| compound | space group | system | experimental value | theory | remark | result |
|---|---|---|---|---|---|---|
| SrIn | Fdd2 | - | - | r2SCAN meta-GGA | - | minimum In–In interatomic distance 3.11 Å; closest Sr–In contact distance 3.35 Å |
| zircon-type ScAsO4 | - | - | - | r2SCAN meta-GGA | - | maximum phonon frequency 967 cm^-1; highest zone-centre LO frequency 951 cm^-1; phonon band centre 414 cm^-1; equivalent Debye temperature for the first phonon frequency moment 793 K; largest frequency gap in the phonon band structure 242 cm^-1; E_ZPE 76.9 meV atom⁻¹ |
| Ba6Ru2ON6 | R-3 | - | - | HSE06 hybrid DFT | - | ε∞ 7.37; refractive index (RI) 2.71; Δn 0.327; sub-gap reflectivity R 0.213; αe 52.4 Å³ per formula unit |
| AlB2-type VB2 | P6/mmm | at 300 K | thermal conductivity 42 W/(m K) (ceramic, 300 K), thermal conductivity 42.3 W/(m K) (300 K) | r2SCAN meta-GGA | metallic, and in good metals electrons carry most of the heat; the lattice part leaves out scattering by electrons, so may be too high | κe (Wiedemann–Franz, 300 K) 91 W/mK; phononic part of the thermal conductivity for heat flow along the crystallographic a axis 110 W/mK; κph ∥ b 110 W/mK; phonon thermal conductivity parallel to c 86 W/mK |
| Ba5CaTe6 | C2/m | - | - | r²SCAN+rVV10 | - | square root of the a-axis mean-square displacement of Ba at 298 K 0.115 Å; rms displacement u_rms of Ba along [010] at T = 298 K 0.114 Å; Ba c-axis RMS displacement at 298 K 0.115 Å; square root of the a-axis mean-square displacement of Ca at 298 K 0.127 Å; rms displacement u_rms of Ca along [010] at T = 298 K 0.126 Å; Ca c-axis RMS displacement at 298 K 0.128 Å |
| AgF2 | Cmce | - | - | PBEsol+U | - | ε∞ 4.85; ionic dielectric constant ε_ion 3.64; refractive index (RI) 2.20; Δn 0.690; sub-gap reflectivity R 0.141; αe 5.60 Å³ per formula unit |
| PdSe6Br2 | P-1 | - | - | r²SCAN and r²SCAN+rVV10 | - | ε∞ 7.88; ionic dielectric constant ε_ion 1.96; refractive index (RI) 2.81; Δn 0.806; sub-gap reflectivity R 0.225; αe 39.9 Å³ per formula unit |
| KCrSe2 | R-3m | - | - | r2SCAN meta-GGA | - | vibrational Helmholtz free energy at 50 K 29 meV atom⁻¹; vibrational Helmholtz free energy at 100 K 25 meV atom⁻¹; vibrational Helmholtz free energy at 200 K 5 meV atom⁻¹; vibrational Helmholtz free energy at 298 K -25 meV atom⁻¹; vibrational Helmholtz free energy at 600 K -162 meV atom⁻¹; vibrational Helmholtz free energy at 1000 K -403 meV atom⁻¹ |
| Na3POS3 | Cmc2_1 | holes | - | HSE06 + SOC | The holes are so heavy that they may hop rather than move in bands, which the calculation assumes | S at carrier concentration 1e+18 cm⁻³ and T = 900 K 819 μV K⁻¹; S at carrier concentration 1e+19 cm⁻³ and T = 900 K 620 μV K⁻¹; S at carrier concentration 1e+20 cm⁻³ and T = 900 K 422 μV K⁻¹; S at carrier concentration 1e+21 cm⁻³ and T = 900 K 224 μV K⁻¹ |
| Bi3InS6 | Cmc21 | - | - | HSE06 + SOC | - | Seebeck tensor component Saa at 900 K without doping 209 μV K⁻¹; Seebeck tensor component Sbb at 900 K without doping -466 μV K⁻¹; Seebeck coefficient Sc of the undoped material at 900 K -354 μV K⁻¹ |
| HgZn3O4 | Pmn2_1 | evaluated at temperature T = 300 K | - | r2SCAN meta-GGA | - | phononic part of the thermal conductivity for heat flow along the crystallographic a axis 4.8 W/mK; κph ∥ b 3.6 W/mK; phonon thermal conductivity parallel to c 5.5 W/mK |
| C4H7KO6 | Cc | - | - | r²SCAN+rVV10 and r²SCAN | - | C11 33.0 GPa; C12 18.2 GPa; C13 25.3 GPa; C22 37.5 GPa; C23 16.5 GPa; C33 105 GPa |
| RuIn3 | P4_2/mnm | - | - | r2SCAN meta-GGA | - | computed energy gap 0.39 eV |
| AuIrS2 | R-3m | - | - | r2SCAN meta-GGA | - | cell volume per atom 19.2 Å³/atom |
| Li3Pb | Fm-3m | - | - | PBEsol + SOC | - | relative increase in electrical resistivity with temperature at 300 K 0.37 % per K; resistivity ρ at T = 77 K 3.6 μΩ cm; lowest 8 nm nanowire resistivity among the three axes at 300 K 36 μΩ cm; current-weighted carrier mean free path ℓ (300 K) 7.3 nm; Drude lifetime τD at T = 300 K 9.6 fs; κe (Wiedemann–Franz, 300 K) 33 W/mK |
| CaIr2Ge2 | I4/mmm | - | - | PBEsol + SOC | - | resistivity at 300 K with current parallel to a 22 μΩ cm; electrical resistivity along the c axis at 300 K 12 μΩ cm |